{"formula": "MgMnBi2S4Cl2", "sg": "No. 12", "xc": "DFT (r2SCAN)", "remark": "not the ground state", "direction-averaged hole mass mh (harmonic mean) [m₀]": 0.858, "highest spin moment of any atom [μ_B]": 4.447}
{"formula": "Ca3Nb2O8", "sg": "No. 12", "xc": "DFT (r2SCAN)", "remark": "doubtful", "direction-averaged hole mass mh (harmonic mean) [m₀]": 2.483}
{"formula": "Sr4PbSe5", "sg": "No. 87", "xc": "r2SCAN+rVV10", "direction-averaged hole mass mh (harmonic mean) [m₀]": 0.396}
{"formula": "Ca2MgTe3", "sg": "No. 71", "xc": "DFT (PBEsol)", "direction-averaged hole mass mh (harmonic mean) [m₀]": 0.327, "median energy of optical excitations [eV]": 4.505}